{"formula": "ScAlN2", "sg": "Cm", "xc": "LDA", "remark": "doubtful: it includes the strain energy of another functional's geometry", "E_mix (ref. AlN and ScN, both P63mc) [meV atom⁻¹]": 119.5}
{"formula": "ScAl5N6", "sg": "P31m", "xc": "LDA", "remark": "doubtful: the cell and its end members may not have kept one structure", "E_mix (ref. AlN and ScN, both P63mc) [meV atom⁻¹]": 61.81}